Calculated properties

[HSE06] alpha-quartz silica [P3221, No. 154], F_O–Hf_Si complex, lowest-energy configuration for each charge state (remark: not checked against measurements): lowest principal value of the elastic dipole (positive if it expands the crystal) (charge -1, Fermi level at the valence band top) = 1.8 eV, middle principal value of the elastic dipole (positive if it expands the crystal) (charge -1, Fermi level at the valence band top) = 4.7 eV, highest principal value of the elastic dipole (positive if it expands the crystal) (charge -1, Fermi level at the valence band top) = 12.4 eV
[DD-r²SCAN] bixbyite In2O3 [Ia-3], Zr on In's site next to interstitial O, in its lowest form at each charge (remark: the pair may not be bound; the supercell may bias an open shell's anisotropy; not checked against measurements): lowest principal value of the elastic dipole (positive if it expands the crystal) (charge +2, Fermi level at the valence band top) = 9.3 eV, middle principal value of the elastic dipole (positive if it expands the crystal) (charge +2, Fermi level at the valence band top) = 10.4 eV, highest principal value of the elastic dipole (positive if it expands the crystal) (charge +2, Fermi level at the valence band top) = 15.7 eV